compound  case  method  remark  result
substitutional Cl on the O site in amorphous In-Ga-O (In:Ga = 1:2)  O site, d(Ga–O) = 1.94, 1.97 Å and d(In–O) = 2.19 Å in the defect-free cell  HISS  a learned potential made the glass; not checked against measurements; one site in one model  reaction energy of filling the O vacancy (negative if favourable) (from ½Cl2, charge +2 when empty and +1 when filled, Fermi level at the conduction band minimum) -1.73 eV
chlorine incorporated in place of oxygen in an amorphous InGaZnO4 network quenched at 270 kelvin per picosecond  oxygen position formerly bound to one gallium (1.82 Å) and two indium atoms (2.14, 2.32 Å)  HSE06 (relaxed in HSE06)  a learned potential made the glass; not checked against measurements; one site in one model; includes a lasting rearrangement of the glass  reaction energy of filling the O vacancy (negative if favourable) (from ½Cl2, charge 0 when empty and +1 when filled, Fermi level at the conduction band minimum) -1.66 eV; reaction energy of filling the O vacancy (negative if favourable) (from ½Cl2, charge +2 when empty and +1 when filled, Fermi level at the conduction band minimum) -1.61 eV
one Cl atom replacing one O atom in amorphous In-Ga-Zn oxide (In:Ga:Zn atomic ratio 1:4:1)  at an O site with original bond lengths of 1.85, 1.90 and 2.13 Å (Ga–O) and 2.20 Å (Zn–O)  HSE06 (relaxed in HSE06)  a learned potential made the glass; not checked against measurements; one site in one model  reaction energy of filling the O vacancy (negative if favourable) (from ½Cl2, charge 0 when empty and +1 when filled, Fermi level at the conduction band minimum) -0.79 eV; reaction energy of filling the O vacancy (negative if favourable) (from ½Cl2, charge +2 when empty and +1 when filled, Fermi level at the conduction band minimum) -1.01 eV
substitutional N on the O site in amorphous Ga-Zn-O (Ga:Zn = 5:1)  averaged over sites  HSE06  a learned potential made the glass; not checked against measurements, and a related check on crystals missed; the sites that gave a value needn't be typical  reaction energy of filling the O vacancy (negative if favourable) (from ½N2, charge +2 when empty and -1 when filled, Fermi level at the conduction band minimum) -2.09 eV
one N atom replacing one O atom in amorphous In-Ga-Zn oxide (In:Ga:Zn atomic ratio 1:1:2)  O position, pre-defect bond distances (Å): 1.98 (Zn), 2.11 (In), 2.13 (Zn), 2.21 (In)  HSE06  a learned potential made the glass; not checked against measurements, and a related check on crystals missed; one site in one model  reaction energy of filling the O vacancy (negative if favourable) (from ½N2, charge +2 when empty and -1 when filled, Fermi level at the conduction band minimum) -0.21 eV
substitutional N on the O site in amorphous Ga-Zn-O (Ga:Zn = 1:1)  O site, d(Ga–O) = 1.86, 1.87 Å and d(Zn–O) = 1.93 Å in the defect-free cell  HSE06 (relaxed in HSE06)  a learned potential made the glass; not checked against measurements, and a related check on crystals missed; one site in one model  reaction energy of filling the O vacancy (negative if favourable) (from ½N2, charge 0 when empty and -1 when filled, Fermi level at the conduction band minimum) 0.11 eV; reaction energy of filling the O vacancy (negative if favourable) (from ½N2, charge +2 when empty and -1 when filled, Fermi level at the conduction band minimum) -1.22 eV
one Cl atom replacing one O atom in amorphous In-Ga-Zn oxide (In:Ga:Zn atomic ratio 1:3:6)  O site, d(Ga–O) = 1.82, 1.83 Å and d(Zn–O) = 1.98 Å in the defect-free cell  HSE06  a learned potential made the glass; not checked against measurements; one site in one model; includes a lasting rearrangement of the glass  reaction energy of filling the O vacancy (negative if favourable) (from ½Cl2, charge 0 when empty and +1 when filled, Fermi level at the conduction band minimum) -0.79 eV; reaction energy of filling the O vacancy (negative if favourable) (from ½Cl2, charge +2 when empty and +1 when filled, Fermi level at the conduction band minimum) -2.19 eV
substitutional F on the O site in amorphous In-Zn-O (In:Zn = 1:5)  O site originally coordinated by four Zn atoms at 1.96, 1.99, 2.01 and 2.09 Å  DD-PBE0  a learned potential made the glass; not checked against measurements; one site in one model; includes a lasting rearrangement of the glass  reaction energy of filling the O vacancy (negative if favourable) (from ½F2, charge 0 when empty and +1 when filled, Fermi level at the conduction band minimum) -4.87 eV; reaction energy of filling the O vacancy (negative if favourable) (from ½F2, charge +2 when empty and +1 when filled, Fermi level at the conduction band minimum) -4.90 eV